At the r2SCAN ΔSCF on r2SCAN+rVV10 geometries level, a surface O atom (bonded to Si, and to Sb of the adsorbate; 0.4 Å below the adsorbate-free surface's top heavy atom) beside the adsorbed product of the step O-H* + SbCl3 → O-SbCl2* + HCl on silanol-terminated SiO$_{2}$ (α-cristobalite, (101) face) with 4.9 single ≡Si–OH sites per nm² (surface concentration Γ = 0.61 nm⁻²) (remark: its lab check passed, but had no case like this; the product may have lower forms) shows an initial-state contribution to the substrate-referenced oxygen 1s binding-energy shift of -0.26 eV.
At the PBEsol ΔSCF on r2SCAN+rVV10 geometries level, a surface O atom (bonded to H and 3 Hf; 1.6 Å below the adsorbate-free surface's top heavy atom) beside the adsorbed product of the step O-H* + Ta(NMe2)5 → O-Ta(NMe2)4* + HNMe2 on a-HfO$_{2}$ (6.7 OH/nm²) (surface concentration Γ = 0.84 nm⁻²) (remark: its lab check passed, but had no case like this; one small patch, and a learned potential made the glass; the product may have lower forms) shows an O 1s core ionization energy (relative to the vacuum level of the surface with no adsorbate, calibrated using one experimental peak) of 536.89 eV and an O 1s chemical shift referenced to the substrate's own O 1s line of 2.38 eV.
At the r2SCAN+rVV10 level, a surface Mo atom (bonded to 10 Mo, and to W of the adsorbate; level with the adsorbate-free surface's top heavy atom) beside intact adsorbed W(NtBu)2(NMe2)2 on clean Mo(110) surface (surface concentration Γ = 0.65 nm⁻²) (remark: partly dissociated, with a bond stretched by over 18%; at best metastable, as a reacted form is lower) shows a minimum bond distance r$_{min}$(Mo–Mo) of 2.63 Å, a Mo-Mo bond length (max) of 3.24 Å and a molybdenum–tungsten bond distance to the adsorbate of 2.67 Å.
According to HSEsol, Li incorporated on the Ga sublattice complexed with Hf incorporated on the Ga sublattice (LiGa–HfGa) in β-Ga$_{2}$O$_{3}$ in C2/m, monoclinic (most stable geometry for each charge state) (remark: the supercell may bias an open shell's anisotropy; not checked against measurements) has a dE_f/dε for biaxial strain in the (001) plane, tension positive, q = 0 of -151 meV/% and a strain derivative of the defect formation energy under uniaxial tension along [100], charge state 0 of -45 meV/%.
At the DFT (r2SCAN) level, a Ga atom (bonded to 4 O; 2.91 Å from the defect) at interstitial H (charge +1; as a hydroxyl; nearest metals Ga at 2.4 Å, Zn at 2.4 Å, Ga at 2.9 Å, Zn at 3.0 Å and In at 3.3 Å) in In-Ga-Zn oxide (amorphous, 2:1:2 metal atomic ratio) (remark: not checked against measurements; a learned potential made the glass; without the cell's charged background, about 0.2 eV higher per unit of positive charge; with the core hole its sign may differ) shows an initial-state gallium 1s core-electron binding energy minus its mean value in the film without defects of 0.14 eV and a ΔE$_{B}$(Ga 1s, initial state) with respect to the same site in the defect-free cell of 0.05 eV.